Computed values

The (110) face of orthorhombic GeTe2 (space group Ibam) was studied in r²SCAN+rVV10, where its E_vac − EF equals 5.15 eV.
The (103) face of orthorhombic NdCo2Ga5 intermetallic (space group Immm) (no spin) was studied in r2SCAN, where its E_vac − EF equals 4.22 eV.
The (010) face of monoclinic titanium telluride Ti5Te8 (space group C2/m) was studied in r2SCAN, where its E_vac − EF equals 4.60 eV.
The (100) face of tetragonal thorium ruthenium silicide ThRuSi3 (space group I4mm) was studied in r2SCAN, where its E_vac − EF equals 4.00 eV.
The (10-12) face of trigonal yttrium hafnium nitride YHf2N3 (space group P-3m1) was studied in r2SCAN, where its E_vac − EF equals 1.77 eV.
The (11-1) surface of Fe13Ge2 (space group C2/m) was studied in r2SCAN, where its E_vac − EF equals 4.13 eV.
Within r2SCAN, the (10-13) face of hexagonal MnFeGa intermetallic (space group P6_3/mmc) is found to have an E_vac − EF of 4.18 eV.
The (101) face of tetragonal strontium zinc rhenium oxide Sr2ZnReO6 (space group I4/m) was studied in r2SCAN, where its E_vac − EF equals 2.95 eV.
Within r2SCAN, the (010) surface of TmMn4Si2 (space group Cmmm) is found to have an E_vac − EF of 3.27 eV.
The (110) face of Tl-1212 Cu2CaSr2TlO7 was studied in r2SCAN, where its E_vac − EF equals 5.35 eV.
Within r2SCAN, the (10-11) surface of NdCo12B6 (space group R-3m) is found to have an E_vac − EF of 3.82 eV.
The (110) face of tetragonal ZrZn2Sn intermetallic (space group P4/mmm) was studied in r2SCAN, where its E_vac − EF equals 3.98 eV.
The (101) face of tetragonal Fe8Ir intermetallic (space group I4/mmm) was studied in r2SCAN, where its E_vac − EF equals 4.10 eV.
Within r2SCAN, the (001) face of CrB-type NbB (space group Cmcm) is found to have an E_vac − EF of 3.41 eV. Experimentally, NbB (Cmcm) has a work function of 3.61 eV (298 K).
The (111) surface of Cu2Te3 (space group C2/m) was studied in r²SCAN+rVV10, where its E_vac − EF equals 4.83 eV.
Within r2SCAN, the (111) face of B2 AuMg is found to have an E_vac − EF of 3.94 eV.